Task: estimate the r2SCAN+rVV10 result for Ca3C16Cl2 (R-3m).
Answer: calculated band gap 0.00 eV

Task: estimate the r²SCAN result for Ba1 Cu2 O2 (I41/amd) (face: (1 1 6)).
Answer: surface energy weighted by Wulff facet area fractions 0.71 J/m², fraction of the Wulff shape covered by the predominant {hkl} family 33 %, Wulff shape flatness 1, elongation of the Wulff polyhedron 1, equilibrium crystal shape (ECS) sphericity Ψ 0.94 and 5 nm particle formation energy -1.402 eV atom⁻¹

Q: What does r2SCAN+rVV10 give for H2 O2 Se2 Zn3 (Fdd2)?
A: The crystal density is 4.76 g/cm3, the formation energy with respect to competing phases is 92 meV per atom and the atomisation energy per atom is 3.32 eV atom⁻¹.

Task: estimate the r2SCAN+rVV10 result for the B2 O6 Pd1 Si1 (110) surface (I-42d) (alternative termination) (remark: may be polar).
Answer: γ_surf 1.49 J/m²

Q: What does r²SCAN give for the X2 phase Y2SiO5 (10-1) surface?
A: The H2 adsorption energy ΔE_ads in the molecular state from r2SCAN is -0.15 eV.

Q: What does HSE give for Ag1 Al1 La1 O6 Ta1 (F-43m)?
A: The calculated direct gap Eg^dir is 4.68 eV and the calculated Eg^SOC is 4.17 eV.

Q: What does r²SCAN give for Ba1 Ca4 N6 Si2 (C2/c)?
A: The volume is 15.2 Å³ per atom.

Q: What does r2SCAN+U give for As1 Ba6 Mo5 O24 (P-1)?
A: The bulk modulus B is 63 GPa.

Task: estimate the r2SCAN+rVV10 result for H in an interstitial position in ordered LuSb0.25As0.75 (Pm-3m).
Answer: net cell magnetic moment change ΔM for one added H atom 0.00 μ_B

Q: What does r2SCAN+rVV10 give for Cl4 Cs2 Si1 (Pnma)?
A: The E_f is -1.76 eV atom⁻¹.

Q: What does GGA-PBEsol give for BaSr2Sc6Zr6Sb6S3 (Immm)?
A: The bulk modulus B is 79 GPa.

Q: What does r2SCAN+rVV10 give for F1 Ge1 Li1 O2 (Pm)?
A: The crystal density is 4.95 g/cm3 and the atomisation energy per atom is 4.83 eV atom⁻¹.

Task: estimate the r²SCAN result for NbV2C2 (R-3m).
Answer: total magnetic moment per atom 0.00 μB/atom

Task: estimate the r²SCAN result for the antifluorite Mg2Ge (110) surface.
Answer: NH3 adsorption energy ΔE_ads in the molecular state from r2SCAN -1.01 eV

Q: What does GW (G₀W₀@r2SCAN) give for K6MgO4 (P63mc) (start: r²SCAN)?
A: The calculated band gap is 4.00 eV.

Q: What does r²SCAN give for the (110) surface of WSi (P213)?
A: The γ_surf is 2.34 J/m².